When B4Ca (Pnma) is calculated with PBEsol, the atomic volume is 9.7 Å³/atom.

We ran PBEsol+D3 on ordered Rb0.5Li0.5HBrCl (C2) and found that its atomic volume is 23.5 Å³/atom.

When ordered In0.4Ga0.2Al0.4P0.6Sb0.4 (C2) is calculated with PBEsol, the atomic volume is 25.5 Å³/atom.

We ran r2SCAN on CaRhSb2 (R3m) and found that its atomic volume is 24.7 Å³/atom.

We ran r2SCAN on GeNi2Sr (R-3m) and found that its atomic volume is 19.0 Å³/atom.

We ran r2SCAN+rVV10 on AlIn2P3 (Cmc2_1) and found that its atomic volume is 23.7 Å³/atom.

We ran r2SCAN on ClF5Rb3Rh (Cm) and found that its atomic volume is 23.6 Å³/atom.

We ran HSE06 on Nb7NiZr (Imm2) and found that its atomic volume is 17.6 Å³/atom.

We ran PBEsol on NZr3 (R-3c) and found that its atomic volume is 17.7 Å³/atom.

We ran PET-OMat-S (machine-learned potential) on N5TaY4 (I4) and found that its atomic volume is 13.8 Å³/atom.

We ran PBEsol on Al2AsCuSe2 (I-4m2) and found that its atomic volume is 21.8 Å³/atom.

When As3Ca3Hg2P (Cm) is calculated with PET-OMAD-S (machine-learned potential), the atomic volume is 22.7 Å³/atom.

We ran PBEsol on HfTiNi2Ge2 (Cm) and found that its atomic volume is 15.4 Å³/atom.

We ran MACE-MPA-0 (machine-learned potential) on TaTi2WMo2 (P4/mmm) and found that its atomic volume is 16.4 Å³/atom.

When NbSnZr (I4/mmm) is calculated with MACE-MPA-0 (machine-learned potential), the atomic volume is 21.4 Å³/atom.

We ran HSE06 on K2Sb2STe3 (P1) and found that its atomic volume is 38.9 Å³/atom.